A neutral Cu-on-La antisite defect in LaCu$_2$InO$_4$ (space group P$\bar{3}$m1) (32-atom simulation cell) was studied in PBEsol+SOC, where its net spin magnetisation per cell equals 1.99 μ_B, its maximum atom-resolved spin moment equals 0.715 μ_B and its maximum absolute local orbital moment equals 0.084 μ_B.

Within HSE06, a neutral vacant Rh site in TiRhCu$_4$ (space group F$\bar{4}$3m) (24-atom simulation cell) is found to have a near-Fermi-level density of states (DOS, window half-width ≈ 0.4 eV) of 0.429 states/eV per atom.

Within PBEsol, La6PdPt3Ge4 (space group C2) is found to have a near-Fermi-level density of states (DOS, window half-width ≈ 0.4 eV) of 0.863 states/eV per atom and a formation energy referenced to the Immm phases of La$_3$Pd$_2$Ge$_2$ and La$_3$Pt$_2$Ge$_2$ of -0.101 meV per atom.

Hf2TiCrC4 (space group C2/m) was studied in PBEsol, where its shortest interatomic contact equals 2.121 Å.

A neutral Ga-on-Se antisite (site 6 of 6) in In7GaTe2Se6 (space group P3m1) (48-atom cell) was studied in r2SCAN+D3(BJ), where its theoretical widest gap in the density of states around E$_F$ equals 0.545 eV and its theoretical E$_{LUMO}$ − E$_{HOMO}$ equals 0.000 eV.

Within PBEsol, Zn incorporated on the Mg sublattice in Mg$_3$Co$_4$Si$_4$ (space group I$\bar{4}$3m) (1/12 substitution) is found to have a substitutional energy of 0.76 eV.

A neutral Pd-on-vanadium antisite defect in VPd$_2$NiGe$_2$ (space group P$\bar{4}$m2) (24-atom host supercell, chemical potentials taken from the elemental phases) was studied in HSE06 (remark: doubtful: it includes the strain energy of another functional's geometry), where its defect formation enthalpy ΔH$_f$ equals -1.03 eV.

Ta4Co3Ir3Al6 (space group Fmm2) was studied in PBEsol, where its near-Fermi-level density of states (DOS, window half-width ≈ 0.4 eV) equals 0.836 states/eV per atom, its near-E$_F$ spin polarization equals -2.81 %, its maximum atom-resolved spin moment equals 0.596 μ_B and its formation energy referenced to the P$\bar{4}$m2 phases of Ta$_2$Co$_3$Al$_3$ and Ta$_2$Ir$_3$Al$_3$ equals 1.332 meV per atom.

Within r2SCAN, Ti$_4$SiBi$_2$ (space group I4/mcm) is found to have a near-Fermi-level density of states (DOS, window half-width ≈ 0.4 eV) of 0.955 states/eV per atom.

OsHBr$_2$Cl$_4$ (space group C2/m) was studied in r2SCAN+D3(BJ) (remark: doubtful), where its harmonic mean of the directional hole effective masses equals 2.143 mₑ.

IrRhCo$_2$Al$_4$ (space group P4/mmm) was studied in r2SCAN (remark: doubtful), where its density equals 8.662 g/cc, its average nearest-neighbor distance equals 2.514 Å, its unit-cell parameter a equals 5.845 Å, its length of lattice vector c equals 5.846 Å, its mean nearest-neighbour (NN) distance of rhodium for a coordination number of 8 equals 2.558 Å and its mean nearest-neighbour (NN) distance of iridium for a coordination number of 8 equals 2.532 Å.

Within optB88-vdW, a neutral vacant Sr site in SrMg$_2$InGe (space group I4mm) (25-atom host supercell, chemical potentials taken from the elemental phases) (remark: doubtful: it includes the strain energy of another functional's geometry) is found to have a defect formation enthalpy ΔH$_f$ of 2.69 eV.

Al incorporated on the Cu sublattice in Cu3Au-type PtCu$_3$ (1/24 substitution) was studied in r2SCAN, where its substitutional energy equals -1.96 eV.

Within r2SCAN-L, a neutral Ge-on-Nb antisite in ZrNbCGe (space group P-3m1) (32-atom cell) is found to have a near-Fermi-level density of states (DOS, window half-width ≈ 0.4 eV) of 0.409 states/eV per atom.

Within r2SCAN, Ca2Pd2In (space group C2/c) is found to have a Debye temperature derived from elastic moduli of 246.9 K.

WFe$_4$Al (space group F$\bar{4}$3m) was studied in r2SCAN, where its near-Fermi-level density of states (DOS, window half-width ≈ 0.4 eV) equals 0.604 states/eV per atom, its near-E$_F$ spin polarization equals 22.33 % and its maximum atom-resolved spin moment equals 2.380 μ_B.